| formula | symmetry | functional | result | observed |
|---|---|---|---|---|
| monoclinic Sm(SeO3)F | P2_1/m | r2SCAN | volumetric mass density 4.59 g cm⁻³; energy above the convex hull of competing phases 31 meV atom⁻¹ | - |
| tetragonal CuGaI2Br2 | P-4 | r2SCAN+rVV10 | volumetric mass density 4.76 g cm⁻³; energy above the convex hull of competing phases 3 meV atom⁻¹; E_coh 2.77 eV per atom | - |
| PbBi2TiO6 | Cmc21 | r2SCAN | volumetric mass density 7.89 g cm⁻³; energy above the convex hull of competing phases 66 meV atom⁻¹; E_coh 4.76 eV per atom | - |
| orthorhombic EuGd2O4 | Cmcm | PBE | volumetric mass density 8.17 g cm⁻³; energy above the convex hull of competing phases 52 meV atom⁻¹; E_coh 6.33 eV per atom; DOS at the Fermi level 0.26 per eV per atom | - |
| tetragonal Rb4CrS4 | P-42_1c | PBE | volumetric mass density 2.85 g cm⁻³; energy above the convex hull of competing phases -45 meV atom⁻¹; E_coh 3.15 eV per atom | - |
| tetragonal Np2SbO2 | I4/mmm | PBE | volumetric mass density 11.08 g cm⁻³; energy above the convex hull of competing phases -118 meV atom⁻¹; E_coh 5.93 eV per atom; DOS at the Fermi level 1.96 per eV per atom | - |
| tetragonal MgMnGe | P4/nmm | r2SCAN | volumetric mass density 4.79 g cm⁻³; E_coh 3.24 eV per atom; DOS at the Fermi level 0.286 per eV per atom | - |
| rhombohedral CsRbO | R-3m | vdW-DF3-opt2 | volumetric mass density 4.38 g cm⁻³; energy above the convex hull of competing phases 13 meV atom⁻¹ | - |
| tetragonal NdBiOSe2 | P4/nmm | optB86b-vdW | volumetric mass density 7.15 g cm⁻³; energy above the convex hull of competing phases 29 meV atom⁻¹ | - |
| orthorhombic PbNi(SeO3)2 | Cmc2_1 | PBE | volumetric mass density 5.72 g cm⁻³; energy above the convex hull of competing phases 22 meV atom⁻¹; E_coh 4.05 eV per atom | PbNi(SeO3)2 (β, orthorhombic): density = 5.996 g/cm³ (single crystal, calculated from X-ray cell) |
| CaCu5-type GdFe5 | - | r2SCAN | volumetric mass density 7.98 g cm⁻³; E_coh 4.55 eV per atom; DOS at the Fermi level 0.72 per eV per atom | - |
| BeCN2 | Pmc21 | r2SCAN | volumetric mass density 3.32 g cm⁻³; energy above the convex hull of competing phases 191 meV atom⁻¹; E_coh 5.65 eV per atom | - |